Simulation summary

Crystal & System & Theory & Lowest Ta–Cl bond order (Wiberg) & WBI_max(Ta–Cl) & Minimum Ta–OH Wiberg bond order & Highest WBI among the Ta–OH bonds & Ta–O(H2O) WBI \\
\hline
aqueous [TaCl2(OH)3(H2O)] & octahedral, singlet & ωB97M-V/SMD//B3LYP-D4 with no outer waters & 0.64 & 0.68 & 0.94 & 1.08 & 0.31 \\